Simulation summary

Q: What does r2SCAN+rVV10 give for a Hf(0001)/Sr-terminated orthorhombic perovskite-structured SrHfO₃(101) stack (remark: this method failed a lab check: a work of adhesion's change between two substrates)?
A: The work of separation W_sep is 1.39 J m⁻², the work of adhesion (capped at twice the metal surface energy) is 1.39 J m⁻² and the Young's contact angle is 111 deg.